{"compound": "[Cu(CHO₂)(H₂O)₂]⁰(aq)", "system": "distorted T-shaped, singlet, ligand bound by 1 carboxyl O; ligand, in any protonation state: formate", "method": "B3LYP-D4/C-PCM with no outer waters", "maximum harmonic frequency ω_max [1/cm]": 3817}
{"compound": "aqueous [AgI(H2O)]", "system": "linear, singlet", "method": "B3LYP-D4/C-PCM with no outer waters", "maximum harmonic frequency ω_max [1/cm]": 3818}
{"compound": "[Ge(C₂H₃O₂)(OH)₃(H₂O)]⁰(aq)", "system": "trigonal bipyramidal, singlet, ligand bound by 1 carboxyl O; ligand, in any protonation state: acetate", "method": "B3LYP-D4/C-PCM with no outer waters", "maximum harmonic frequency ω_max [1/cm]": 3797}
{"compound": "[Cu(NCS)(H₂O)₅]⁺ cation in water", "system": "octahedral, doublet, ligand bound by 1 N; ligand, in any protonation state: thiocyanate", "method": "B3LYP-D4/C-PCM with no outer waters", "maximum harmonic frequency ω_max [1/cm]": 3842}
{"compound": "[Zn(C₃H₄N₂)(OH)(H₂O)₃]⁺ cation in water", "system": "trigonal bipyramidal, singlet, ligand bound by 1 ring N, protonated at ring N; ligand, in any protonation state: imidazole", "method": "B3LYP-D4/C-PCM with no outer waters", "maximum harmonic frequency ω_max [1/cm]": 3835}
{"compound": "[Co(NH₃)(H₂O)₅]²⁺ in aqueous solution", "system": "quartet state, octahedral geometry", "method": "B3LYP-D4/C-PCM with no outer waters", "maximum harmonic frequency ω_max [1/cm]": 3829}
{"compound": "[Cu(CN)(H₂O)₃]⁰(aq)", "system": "roughly tetrahedral, singlet, ligand bound by 1 C; ligand, in any protonation state: cyanide", "method": "B3LYP-D4/C-PCM with no outer waters", "maximum harmonic frequency ω_max [1/cm]": 3839}
{"compound": "aqueous [In(OH)₄]⁻ ion", "system": "tetrahedral, spin multiplicity 1", "method": "B3LYP-D4/C-PCM with no outer waters", "maximum harmonic frequency ω_max [1/cm]": 3803}
{"compound": "[ZnCl(OH)(H₂O)₂]⁰(aq)", "system": "distorted tetrahedral, singlet", "method": "B3LYP-D4/C-PCM with no outer waters", "maximum harmonic frequency ω_max [1/cm]": 3816}
{"compound": "[MoCl₄(H₂O)₂]⁰(aq)", "system": "distorted octahedral, triplet", "method": "B3LYP-D4/C-PCM with no outer waters", "maximum harmonic frequency ω_max [1/cm]": 3795}
{"compound": "[Mn(NO₃)(H₂O)₅]⁺ cation in water", "system": "octahedral, sextet, ligand bound by 1 O; ligand, in any protonation state: nitrate", "method": "B3LYP-D4/C-PCM with no outer waters", "maximum harmonic frequency ω_max [1/cm]": 3832}
{"compound": "[Ge(HO₂)₂(OH)₂(H₂O)]⁰(aq)", "system": "trigonal bipyramidal, singlet, ligand bound by 2 O, protonated at O ×2; ligand, in any protonation state: peroxide", "method": "B3LYP-D4/C-PCM with no outer waters", "maximum harmonic frequency ω_max [1/cm]": 3790}
{"compound": "[In(CH₄N₂O)(H₂O)₅]3+ in water", "system": "octahedral, singlet, ligand bound by 1 carbonyl O; ligand, in any protonation state: urea", "method": "B3LYP-D4/C-PCM with no outer waters", "maximum harmonic frequency ω_max [1/cm]": 3790}
{"compound": "aqueous [NbF₆]⁻ ion", "system": "singlet octahedral complex", "method": "B3LYP-D4/C-PCM with no outer waters", "maximum harmonic frequency ω_max [1/cm]": 655}
{"compound": "[Ru(NH₃)₆]3+ in water", "system": "octahedral structure, 2S + 1 = 2", "method": "B3LYP-D4/C-PCM with no outer waters", "maximum harmonic frequency ω_max [1/cm]": 3539}
{"compound": "[MoO₂(C₆H₅O₇)(OH)]2− in water", "system": "distorted octahedral, singlet, ligand bound by 1 alcohol O and 2 carboxyl O, protonated at carboxyl O; ligand, in any protonation state: citrate", "method": "B3LYP-D4/C-PCM with no outer waters", "maximum harmonic frequency ω_max [1/cm]": 3759}
{"compound": "[CuF(OH)(H₂O)₃]⁰(aq)", "system": "square pyramidal, doublet", "method": "B3LYP-D4/C-PCM with no outer waters", "maximum harmonic frequency ω_max [1/cm]": 3840}
{"compound": "[Fe(NH₃)(H₂O)₅]3+ in water", "system": "octahedral, spin multiplicity 6", "method": "B3LYP-D4/C-PCM with no outer waters", "maximum harmonic frequency ω_max [1/cm]": 3797}
{"compound": "[Bi(OH)(H₂O)₅]²⁺ in aqueous solution", "system": "pentagonal pyramidal, singlet", "method": "B3LYP-D4/C-PCM with no outer waters", "maximum harmonic frequency ω_max [1/cm]": 3813}
{"compound": "aqueous [Ga(C2H7O7P2)(H2O)4]²⁺", "system": "octahedral, singlet, ligand bound by 2 phosphoryl O, protonated at alcohol O and phosphoryl O ×3; ligand, in any protonation state: 1-hydroxyethane-1,1-diphosphonate", "method": "B3LYP-D4/C-PCM with no outer waters", "maximum harmonic frequency ω_max [1/cm]": 3791}
{"compound": "aqueous [Fe(H3SiO4)2(H2O)4]⁺", "system": "octahedral, sextet, ligand bound by 2 O, protonated at O ×6; ligand, in any protonation state: silicate", "method": "B3LYP-D4/C-PCM with no outer waters", "maximum harmonic frequency ω_max [1/cm]": 3816}
{"compound": "aqueous [NiCl2(OH)(H2O)3]⁻", "system": "octahedral, triplet", "method": "B3LYP-D4/C-PCM with no outer waters", "maximum harmonic frequency ω_max [1/cm]": 3810}
{"compound": "[Sc(NH₃)(H₂O)₇]3+ in water", "system": "eight-coordinate square antiprism, spin singlet", "method": "B3LYP-D4/C-PCM with no outer waters", "maximum harmonic frequency ω_max [1/cm]": 3829}
{"compound": "[Al(NO₂)(H₂O)₅]²⁺ in aqueous solution", "system": "octahedral, singlet, ligand bound by 1 O; ligand, in any protonation state: nitrite", "method": "B3LYP-D4/C-PCM with no outer waters", "maximum harmonic frequency ω_max [1/cm]": 3806}